Computed values

Within r2SCAN, Zn₂Si₂As₃P [C2] is found to have a calculated band gap of 1.43 eV.
VAg₆F₁₂ [R-3] was studied in r2SCAN, where its net magnetization equals 0.00 μ_B/atom.
Within r²SCAN+U, double perovskite CoCa₂TeO₆ (at 600 K) is found to have a phonon frequency below which 50% of the heat is carried for a grain size of 100 nm of 84 cm^-1 and a phonon frequency below which 90% of the heat is carried for a grain size of 100 nm of 251 cm^-1.
Within r²SCAN+rVV10, lithium ditellurite (Li₂Te₂O₅) [P2₁/c] is found to have a Li-projected ⟨ω_ph⟩ of 388 cm^-1, a Te-projected ⟨ω_ph⟩ of 179 cm^-1 and an O-projected ⟨ω_ph⟩ of 411 cm^-1.